Pt-for-Ta substitution in amorphous TaC, site-averaged
functional: RPBE on r2SCAN geometries
remark: not checked against measurements; a learned potential made the glass; other atoms move most in some hops; some hops don't start from their lowest state; only 2 sites gave a value; sites were chosen for an easy hop of the host's atom
activation energy offset from tantalum self-diffusion by vacancy hopping (migration energy difference minus vacancy binding energy): -1.11 eV